DFT results

Ge<sub>4</sub>LiTiZr<sub>4</sub> (P4/m)
functional: LDA (VWN)
DOS within ~0.2 eV of E<sub>F</sub>: 0.528 states/eV per atom

Sr2Rh2GeSi (P4mm), -2% biaxial strain in the (001) plane
functional: vdW-DF3-opt1
DOS within ~0.2 eV of E<sub>F</sub>: 0.531 states/eV per atom
⟨σ<sub>∥</sub>⟩ (tension positive): -2.587 GPa

AsAuSe (P2<sub>1</sub>/m), pressurized to 6 GPa
functional: SCAN
remark: doubtful
DOS within ~0.2 eV of E<sub>F</sub>: 0.332 states/eV per atom

Au<sub>7</sub>Li (I4/mmm)
functional: HISS
DOS within ~0.2 eV of E<sub>F</sub>: 0.239 states/eV per atom

rock-salt HgO
functional: PBEsol
DOS within ~0.2 eV of E<sub>F</sub>: 0.391 states/eV per atom
mean Fermi velocity ⟨v<sub>F</sub>⟩: 3.213 10⁵ m/s

LaSc<sub>2</sub>Si<sub>4</sub> (Immm), under biaxial strain of -1% in the (001) plane
functional: vdW-DF-C09
DOS within ~0.2 eV of E<sub>F</sub>: 0.437 states/eV per atom

Cd<sub>3</sub>OSi (Imma), same cell size and shape as Ca<sub>3</sub>SiO
functional: HSE06
DOS within ~0.2 eV of E<sub>F</sub>: 0.122 states/eV per atom

C<sub>2</sub>SeSnZr<sub>4</sub> (P-6m2)
functional: r2SCAN
DOS within ~0.2 eV of E<sub>F</sub>: 0.343 states/eV per atom

Mg4Rh2PtAu (R-3m), +1% biaxial strain in the (0001) plane
functional: PBEsol
DOS within ~0.2 eV of E<sub>F</sub>: 0.188 states/eV per atom
E<sub>strain</sub>: 2.472 meV/atom
⟨σ<sub>∥</sub>⟩ (tension positive): 2.631 GPa

HfNiO<sub>6</sub>Sr<sub>2</sub> (P4/mmm)
functional: r2SCAN
remark: doubtful: the average over energy may be far from the value at the Fermi level itself, and can even change the other way
DOS within ~0.2 eV of E<sub>F</sub>: 0.398 states/eV per atom

Ge<sub>2</sub>TaTi<sub>2</sub>V (Immm)
functional: r²SCAN+SOC
DOS within ~0.2 eV of E<sub>F</sub>: 0.513 states/eV per atom

TaHf2C2 (R-3m), on the lattice of TaV2C2
functional: PBEsol
DOS within ~0.2 eV of E<sub>F</sub>: 0.400 states/eV per atom

AlCuRuZr (F-43m)
functional: TM
DOS within ~0.2 eV of E<sub>F</sub>: 0.599 states/eV per atom
mean Fermi velocity ⟨v<sub>F</sub>⟩: 4.411 10⁵ m/s

CoGa<sub>3</sub>Ge<sub>2</sub>Sc<sub>3</sub> (P-62m), +1.5% [1-100] uniaxial strain, lateral dimensions fixed
functional: r²SCAN+rVV10
DOS within ~0.2 eV of E<sub>F</sub>: 0.290 states/eV per atom
E<sub>strain</sub>: 2.193 meV/atom
uniaxial tensile stress (negative in compression): 2.776 GPa

NaO<sub>4</sub>U (R-3m)
functional: LDA
DOS within ~0.2 eV of E<sub>F</sub>: 0.391 states/eV per atom

L12 ScIr3 (Pm-3m), at 2 GPa
functional: BEEF-vdW
DOS within ~0.2 eV of E<sub>F</sub>: 1.051 states/eV per atom
mean Fermi velocity ⟨v<sub>F</sub>⟩: 3.888 10⁵ m/s
Voigt–Reuss–Hill shear modulus: 114.1 GPa
Hill Young's modulus E<sub>H</sub>: 296.0 GPa
single-crystal elastic constant C11: 327.8 GPa
single-crystal elastic constant C12: 202.1 GPa

Hf2NiRh (P4/mmm)
functional: PBEsol
DOS within ~0.2 eV of E<sub>F</sub>: 0.936 states/eV per atom

Fe<sub>3</sub>MnS<sub>4</sub> (P-42m), same cell size and shape as MnFe<sub>3</sub>Se<sub>4</sub>
functional: rev-vdW-DF2+SOC
DOS within ~0.2 eV of E<sub>F</sub>: 0.887 states/eV per atom
largest single-site spin moment (m<sub>max</sub>): 2.051 μB
largest orbital moment magnitude on any atom: 0.071 μB

VCu6In (P4/mmm)
functional: LDA
remark: not the ground state
DOS within ~0.2 eV of E<sub>F</sub>: 0.642 states/eV per atom
spin polarization near the Fermi level: 19.20 %
largest single-site spin moment (m<sub>max</sub>): 1.171 μB

Cd<sub>4</sub>Sb<sub>2</sub>Te (I4/mmm)
functional: WC
DOS within ~0.2 eV of E<sub>F</sub>: 0.647 states/eV per atom

CFHgO<sub>3</sub>Rb (P-6m2)
functional: LDA
DOS within ~0.2 eV of E<sub>F</sub>: 0.330 states/eV per atom

CrRh (Pmma)
functional: MS-B86bl
DOS within ~0.2 eV of E<sub>F</sub>: 1.010 states/eV per atom
mean Fermi velocity ⟨v<sub>F</sub>⟩: 3.534 10⁵ m/s

BaGe<sub>2</sub>Sm (Cmcm)
functional: PBEsol
DOS within ~0.2 eV of E<sub>F</sub>: 2.747 states/eV per atom
spin polarization near the Fermi level: 86.88 %
largest single-site spin moment (m<sub>max</sub>): 5.629 μB

Ni3Co3Ga2 (Pmmm), +3.6% biaxial strain in the (001) plane, other dimensions held
functional: HSE06
remark: doubtful: it relaxed to a cell whose proportions differ from the given one's by over 8%
DOS within ~0.2 eV of E<sub>F</sub>: 0.259 states/eV per atom
spin polarization near the Fermi level: 7.83 %
largest single-site spin moment (m<sub>max</sub>): 2.284 μB
⟨σ<sub>∥</sub>⟩ (tension positive): 7.659 GPa

AuSn<sub>2</sub>Sr (Cmcm), uniaxially strained by -2% along [100]
functional: vdW-DF-cx
DOS within ~0.2 eV of E<sub>F</sub>: 0.354 states/eV per atom

YPd5Te (P4/mmm)
functional: PBEsol
DOS within ~0.2 eV of E<sub>F</sub>: 0.396 states/eV per atom

GaRh<sub>2</sub>U<sub>2</sub> (P4/mbm)
functional: HSE06
DOS within ~0.2 eV of E<sub>F</sub>: 0.539 states/eV per atom
spin polarization near the Fermi level: 9.02 %
largest single-site spin moment (m<sub>max</sub>): 1.838 μB

NbW<sub>7</sub> (P4/mmm), pressurized to 16 GPa
functional: OFR2
DOS within ~0.2 eV of E<sub>F</sub>: 0.362 states/eV per atom

Au<sub>5</sub>Pd (P4/mmm)
functional: PBEsol
DOS within ~0.2 eV of E<sub>F</sub>: 0.338 states/eV per atom
Voigt–Reuss–Hill shear modulus: 30.04 GPa
Hill Young's modulus E<sub>H</sub>: 85.37 GPa
single-crystal elastic constant C11: 215.3 GPa
single-crystal elastic constant C12: 151.6 GPa
single-crystal elastic constant C13: 172.2 GPa

Mo<sub>3</sub>W<sub>4</sub> (I4/mmm), uniaxially strained by +2% along [110]
functional: PBEsol
remark: doubtful
DOS within ~0.2 eV of E<sub>F</sub>: 0.497 states/eV per atom

Al<sub>5</sub>Ir<sub>2</sub>Nb (I4/mmm)
functional: revTPSS
DOS within ~0.2 eV of E<sub>F</sub>: 0.126 states/eV per atom

CdI2-type PdTe<sub>2</sub>
functional: AM05
DOS within ~0.2 eV of E<sub>F</sub>: 0.506 states/eV per atom
mean Fermi velocity ⟨v<sub>F</sub>⟩: 6.338 10⁵ m/s